1. Si2Cl6* on Co/Si-terminated CoSi(100) precovered with 3.4 CO/nm², slab area 1.17 × 10⁻¹⁴ cm² per cell: r2SCAN+rVV10//rev-vdW-DF2 (remark: the same calculation in rev-vdW-DF2 missed its lab check on clean surfaces; an adsorbed state may be short-lived; the slab's lower magnetic state isn't used) change in adsorption energy from the clean surface (positive if weaker) 0.69 eV
2. a single Ge adatom on Cu(110): transition-state theory on PBEsol with r2SCAN+rVV10's prefactor (remark: the same calculation in r2SCAN+rVV10 missed its lab check on barriers) rate per path of hopping in the second easiest direction (25 °C) 5.2e-12 s⁻¹, rate per path of hopping in the second easiest direction (100 °C) 3e-07 s⁻¹, rate per path of hopping in the second easiest direction (250 °C) 0.083 s⁻¹, rate per path of hopping in the second easiest direction (400 °C) 86 s⁻¹
3. Os (P63/mmc), Be migration by the vacancy mechanism, on Os's site, paired with a vacancy of Os: optB86b-vdW on r2SCAN geometries (remark: not checked against measurements) migration barrier (in all three dimensions) 2.30 eV, top of the highest hop in which the guest moves (above the lowest guest-vacancy pair) 0.47 eV, solute-vacancy binding energy (positive if they attract) 0.26 eV
4. amorphous In-Zn oxide (In:Zn = 1:5), H atom (neighbours In at 1.81 Å (which has 5 O), Zn at 1.81 Å (4 O); nearest O at 2.54 and 2.56 Å) at interstitial H (charge -1; as H on metal; nearest metals In at 1.8 Å, Zn at 1.8 Å, Zn at 2.8 Å, Zn at 2.9 Å and Zn at 3.0 Å): LAK on r2SCAN geometries (remark: such values missed their lab check, which had only other elements; a learned potential made the glass; usually not the lowest form at this charge) quadrupole coupling C_Q of ²H 0.069 MHz, field-gradient asymmetry η 0.12